1. brookite TiO$_2$ with 2 Nd substituting for Ti and 1 O vacancy per 16 formula units, lowest arrangement found, stress-free: r2SCAN+rVV10 (remark: this method missed its lab check; the rutile cell is partly reconstructed; the rutile cell can't hold a distortion that may lower it; the brookite cell is partly reconstructed; these methods wrongly put other TiO2 phases below rutile; the brookite cell's phonons weren't tested) total energy with respect to the rutile phase -54.2 meV per formula unit
2. brookite TiO2 with 1 Ge for Ti in 8 formula units, stress-free: LDA (remark: the same calculation in r2SCAN+rVV10 missed its lab check; these methods wrongly put other TiO2 phases below rutile; the brookite cell's phonons weren't tested) total energy with respect to the rutile phase -18.6 meV per formula unit
3. anatase TiO2 with 2 Sc for Ti and 1 W for Ti in 8 formula units, lowest arrangement found, stress-free: r2SCAN+rVV10 (remark: this method missed its lab check; these methods wrongly put other TiO2 phases below rutile) total energy with respect to the rutile phase 10.0 meV per formula unit
4. α-PbO$_2$-type TiO$_2$ with 1 Be substituted for Ti and 1 O vacancy per 16 formula units, lowest arrangement found, stress-free: r2SCAN+rVV10 (remark: this method missed its lab check; the rutile cell is partly reconstructed; the rutile cell can't hold a distortion that may lower it; the α-PbO2-type cell is partly reconstructed; these methods wrongly put other TiO2 phases below rutile; the α-PbO2-type cell's phonons weren't tested) total energy with respect to the rutile phase 11.8 meV per formula unit
5. α-PbO$_2$-type TiO$_2$ supercell (8 formula units) containing 3 Sn on the Ti sublattice, one quasi-random cell, stress-free: r2SCAN+rVV10 (remark: this method missed its lab check; these methods wrongly put other TiO2 phases below rutile; the α-PbO2-type cell's phonons weren't tested) total energy with respect to the rutile phase -26.0 meV per formula unit
6. cell of 8 TiO$_2$ units in the α-PbO$_2$ structure with 1 Ti exchanged for Sr and 2 O for F, lowest arrangement found, stress-free: HSE06 on r2SCAN+rVV10 geometries (remark: the same calculation in r2SCAN+rVV10 missed its lab check; the α-PbO2-type cell is partly reconstructed; these methods wrongly put other TiO2 phases below rutile; the α-PbO2-type cell's phonons weren't tested) total energy with respect to the rutile phase 14.7 meV per formula unit
7. Ca-doped, O-deficient anatase TiO$_2$ (2 Ca_Ti + 2 V_O in 8 f.u.), lowest arrangement found, stress-free: r2SCAN+rVV10 (remark: this method missed its lab check; the rutile cell is probably only metastable; the rutile cell is partly reconstructed; the anatase cell is probably only metastable; the anatase cell is partly reconstructed; these methods wrongly put other TiO2 phases below rutile) total energy with respect to the rutile phase -149.0 meV per formula unit
8. α-PbO$_2$-type TiO$_2$ with 2 Y substituted for Ti and 1 O vacancy per 12 formula units, lowest arrangement found, stress-free: HSE06 on r2SCAN+rVV10 geometries (remark: the same calculation in r2SCAN+rVV10 missed its lab check; the rutile cell can't hold a distortion that may lower it; the α-PbO2-type cell is partly reconstructed; these methods wrongly put other TiO2 phases below rutile; the α-PbO2-type cell's phonons weren't tested) total energy with respect to the rutile phase -54.2 meV per formula unit
9. (In, H) co-doped anatase TiO$_2$ (2 In_Ti + 2 H_i in 8 f.u.), lowest arrangement found, stress-free: LDA (remark: the same calculation in r2SCAN+rVV10 missed its lab check; these methods wrongly put other TiO2 phases below rutile) total energy with respect to the rutile phase 22.6 meV per formula unit
10. α-PbO$_2$ form of TiO$_2$ co-doped on the Ti sublattice with 2 Ga and 2 Ta per 8 formula units, lowest arrangement found, stress-free: r2SCAN+rVV10 (remark: this method missed its lab check; these methods wrongly put other TiO2 phases below rutile; the α-PbO2-type cell's phonons weren't tested) total energy with respect to the rutile phase -53.5 meV per formula unit
11. anatase TiO$_2$ co-doped with 1 Y on Ti and 1 F on O sites per 16 formula units, lowest arrangement found, stress-free: PBEsol (remark: the same calculation in r2SCAN+rVV10 missed its lab check; the rutile cell can't hold a distortion that may lower it; these methods wrongly put other TiO2 phases below rutile) total energy with respect to the rutile phase -63.1 meV per formula unit
12. brookite TiO$_2$ with 2 Al substituting for Ti and 1 O vacancy per 8 formula units, one quasi-random cell, stress-free: HSE06 on r2SCAN+rVV10 geometries (remark: the same calculation in r2SCAN+rVV10 missed its lab check; these methods wrongly put other TiO2 phases below rutile; the brookite cell's phonons weren't tested) total energy with respect to the rutile phase -41.7 meV per formula unit